First-principles data

We ran rev-vdW-DF2//r2SCAN+rVV10 on the reaction [C2H6N]* + Ru(EtCp)(dmpd) → dmpd* + [C2H6N]Ru(EtCp)* (Ru(EtCp)(dmpd) = (2,4-dimethylpentadienyl)(ethylcyclopentadienyl)ruthenium) at a full inhibitor layer of bis(dimethylamino)dimethylsilane (bound by SiMe2(NMe2)2 → SiC4H12N* + C2H6N*; 1.1 per nm²), less one molecule per cell, on pristine TiN(100) (supercell area of 1.78 nm²) (remark: not checked against measurements; a structure isn't fully relaxed; its electronic state is in doubt; other bonds change too) and found that its ΔE, separated reactants → adsorbed products is 0.70 eV.
When the reaction O-H* + Ru(EtCp)2 → O-Ru(EtCp)* + EtCpH (Ru(EtCp)2 = bis(ethylcyclopentadienyl)ruthenium) at a full inhibitor layer of acetic acid (bound by AcOH + OH* → C2H3O2* + H2O; 3.9 per nm²), less one molecule per cell, on a-Ta2O5 (4.7 OH/nm²) (supercell area of 1.27 nm²) is calculated with rev-vdW-DF2//r2SCAN+rVV10 (remark: not checked against measurements; one patch of a glass that a learned potential made; other bonds change too; the slab has a lower form), the ΔE, separated reactants → adsorbed products is 0.26 eV and the overall reaction energy, separated reactants to separated products is 1.45 eV.
When the reaction O-H* + HfI4 → O-HfI3* + HI at a full inhibitor layer of (dimethylamino)trimethylsilane (bound by SiMe3(NMe2) + H* → SiC3H9* + C2H7N; 2.5 per nm²), less one molecule per cell, on amorphous HfO2 with 6.7 OH per nm² (1.19 nm² cell) is calculated with ωB97M-V//r2SCAN+rVV10 (remark: not checked against measurements; one patch of a glass that a learned potential made), the ΔE, separated reactants → adsorbed products is -2.21 eV and the overall reaction energy, separated reactants to separated products is -1.80 eV.
We ran r2SCAN+rVV10//rev-vdW-DF2 on *AlF3 → *AlF2 + *F over Mo(321) (remark: this method puts whole depositions too far uphill) and found that its surface reaction energy ΔE, each adsorbate in its own cell is -0.19 eV.
When the reaction Ru(CH3)(Cp)* → Ru(CH3)* + (Cp)* on Ru(0001) is calculated with RPBE//rev-vdW-DF2 (remark: this method puts whole depositions too far uphill), the surface reaction energy ΔE, each adsorbate in its own cell is -0.60 eV.
We ran r2SCAN+rVV10//rev-vdW-DF2 on cyclo[CH(SiCl2)CHCHCHCH]* → Cp* + SiCl2* (* = adsorbed) on Si-terminated tetragonal MoSi2(112) (remark: not checked against measurements; the surface itself rearranges) and found that its surface reaction energy ΔE, each adsorbate in its own cell is 0.61 eV.
We ran r2SCAN+rVV10 on the reaction HfI4 → HfI3* + I* (with one of the surface's OH pulled off it and onto the Hf in the product's settled form) on Cu2O(100) slab with 5.6 bridge-bonded OH per nm² (native Cu oxide model) (supercell area of 1.43 nm²) (remark: not checked against measurements) and found that its annealed-surface reaction energy, separated reactants to adsorbed products is -2.87 eV.
We ran r2SCAN+rVV10//rev-vdW-DF2 on cleavage of hydrogen from surface-bound CH2CH, with CH2C and H both staying adsorbed, on θ-CuAl2(001) terminated by aluminum (remark: not checked against measurements) and found that its surface reaction energy ΔE, each adsorbate in its own cell is 0.95 eV.
When the reaction N(CH3)3* → CH3N(CH2)CH3* + H* on Ni(111) is calculated with rev-vdW-DF2 (remark: not checked against measurements), the surface reaction energy ΔE, each adsorbate in its own cell is -0.05 eV.
We ran rev-vdW-DF2 on the dissociation of Al(CH3CH(CH2)CH3)Cl* into AlCl* and CH3CH(CH2)CH3* on Al/Ni-terminated NiAl(110) (remark: this method puts whole depositions too far uphill) and found that its surface reaction energy ΔE, each adsorbate in its own cell is 0.60 eV.
When the reaction Ta((CH3)3CN)(N(CH3)2)2* → Ta(N(CH3)2)2* + (CH3)3CN* on Si-terminated TaSi2(10-12) is calculated with rev-vdW-DF2 (remark: this method puts whole depositions too far uphill), the surface reaction energy ΔE, each adsorbate in its own cell is -0.18 eV.
When the bond-breaking step that turns adsorbed AlClF2 into adsorbed AlF2 plus chlorine adatom on Al/Ir-terminated IrAl(110) is calculated with r2SCAN+rVV10//rev-vdW-DF2 (remark: this method puts whole depositions too far uphill), the surface reaction energy ΔE, each adsorbate in its own cell is 0.06 eV.
We ran optB88-vdW//rev-vdW-DF2 on the reaction chain-C6* → CCCC* + C2* on Si-terminated Mo3Si(110) (chain-C6: a chain of bare carbon atoms) (remark: not checked against measurements) and found that its surface reaction energy ΔE, each adsorbate in its own cell is 0.08 eV.
When the reaction BH2N(C(CH3)(NCH3))(CH3)* → Me-amd* + BH2* on Rh(111) (Me-amd: N,N'-dimethylacetamidinate) is calculated with optB88-vdW//rev-vdW-DF2 (remark: not checked against measurements), the surface reaction energy ΔE, each adsorbate in its own cell is 0.33 eV.
When the reaction CoCp2 → Co(C5H5)* + C5H5* (CoCp2 = bis(cyclopentadienyl)cobalt) on bare Co(0001) (0.84 nm² cell) is calculated with RPBE//r2SCAN+rVV10 (remark: not checked against measurements), the ΔE, separated reactants → adsorbed products is -0.66 eV.
We ran r2SCAN+rVV10//rev-vdW-DF2 on the reaction SiClF2* → SiF2* + Cl* on Si-terminated NiSi2(111) (remark: not checked against measurements) and found that its surface reaction energy ΔE, each adsorbate in its own cell is 0.27 eV.